free-standing wz-GaN(0001) (bulk space group P6_3mc, thickness of 6 cation layers), 2×2 periodicity, ion pairs adsorbed at 4 per 35 Å², NH2⁻ on the positive side and H⁺ on the negative side by LDA on r2SCAN+rVV10 geometries (remark: not checked against measurements; unsure, as the film's gap is nearly or fully closed in r2SCAN+rVV10; includes the effect of the field from its faces' net charge) => surface excess energy per unit area relative to the parent crystal and gaseous NH3 at 0 K, averaged over both sides 0.319 J/m^2, E − E(bulk P63mc wurtzite + free NH3) at 0 K 58.3 meV per cation, formation energy per pair of surface charges from the clean film and NH3 (negative when energetically favoured) -3.183 eV
isolated slab with 6 metal-atom layers built from bulk ferroelectric Pca21 Hf0.5Zr0.5O2 in the (001) orientation, polar axis ∥ c, alternating Hf/Zr planes, 3 H2O added per face per 26 Å², +/− faces from as-cut P by r2SCAN on r2SCAN+rVV10 geometries (remark: not checked against measurements; the film left that phase as it relaxed, and what it became depends on the search) => surface excess energy per unit area relative to the parent crystal and gaseous H2O at 0 K, averaged over both sides -0.532 J/m^2, total energy referenced to the bulk monoclinic (P21/c) crystal and isolated H2O molecules at T = 0 K -91.0 meV per cation
T-phase (P42/nmc) ZrO2 (001) film with 6 layers of metal ions and vacuum on both sides, indexing cell 3.6 Å × 3.6 Å × 5.2 Å, NH3 uptake of 1 per 26 Å² per side by LDA on r2SCAN+rVV10 geometries (remark: not checked against measurements; the film left that phase as it relaxed, and what it became depends on the search) => surface excess energy per unit area relative to the parent crystal and gaseous NH3 at 0 K, averaged over both sides 0.586 J/m^2
isolated slab with 6 metal-atom layers built from bulk Fm-3m HfO2 in the (100) orientation, with 1 adsorbed H2O per face in a 25 Å² surface unit cell by LDA on r2SCAN+rVV10 geometries (remark: not checked against measurements; the film left that phase as it relaxed, and what it became depends on the search) => surface excess energy per unit area relative to the parent crystal and gaseous H2O at 0 K, averaged over both sides -0.065 J/m^2, total energy referenced to the bulk monoclinic (P21/c) crystal and isolated H2O molecules at T = 0 K 148.9 meV per cation